Simulation summary

r²SCAN+rVV10 predicts that a (1 0 0)-oriented surface of Ba6TeSe2S3 (C2/m, #12) (terminated by Ba2TeS over BaSeS and, on the other side, terminated by BaSeS over Ba) has a mean surface excess energy per unit area of 0.42 J m⁻², an offset of occupied surface levels above the VB edge of 0.33 eV and an azimuthally averaged mean surface stress (tensile > 0) of 0.6 N/m. r²SCAN with HSE06 band edges predicts that Si vacancy in BaCa2MgSi2O8 (P-3) has a trap level E_t − E_v (−/0) of 2.81 eV, a trap depth E_c − E_t (−/0) of 4.12 eV, a trap level E_t − E_v (3−/−) of 3.07 eV, a trap depth E_c − E_t (3−/−) of 3.87 eV, a trap level E_t − E_v (4−/3−) of 3.50 eV and a trap depth E_c − E_t (4−/3−) of 3.44 eV. r²SCAN with HSE06 band edges gives Si_B in Sr2BN2F (Pnma, #62) a ZPL position for hole capture by a center of charge -1 of 1.93 eV, an E_rel (h⁺ capture at q = -1) of 0.99 eV, a ⟨ħω⟩ (h⁺ capture, initial q = -1) of 45 meV, a crossing-point barrier for nonradiative multiphonon hole capture by the center in charge state -1 of 0.22 eV, a vertical emission energy for radiative hole capture by the -1 state of 0.94 eV and a spectral width of the emission at room temperature (h⁺ capture, initial q = -1) of 0.59 eV. r²SCAN with HSE06 band edges predicts that P_i in alpha-Si3N4 (remark: further charges may be stable) has a trap level E_t − E_v (2+/3+) of 0.66 eV, a trap depth E_c − E_t (2+/3+) of 5.48 eV, a trap level E_t − E_v (+/2+) of 1.98 eV, a trap depth E_c − E_t (+/2+) of 4.16 eV, a trap level E_t − E_v (0/+) of 2.53 eV and a trap depth E_c − E_t (0/+) of 3.61 eV. r²SCAN+rVV10 gives the (0001) surface of TlTmTe2 (R-3m) (ending in half a plane of Tl over Te) a γ_surf of 0.33 J m⁻². r²SCAN+rVV10 gives a (0 1 0)-oriented surface of Cs2Te2 (Pbam, #55) (terminated by Cs over Te, from the bulk band edges) an ionisation energy of 2.97 eV. r²SCAN gives a (1 1 0)-oriented surface of orthorhombic Ru2Si3 (terminated by Si over Si and 2 Ru) a workfunction of 4.69 eV. r²SCAN gives a substitutionally disordered alloy of Ga0.25Fe0.75N (F-43m, #216) an average Ga–N bond length of 1.94 Å and an average Fe–N bond length of 1.94 Å.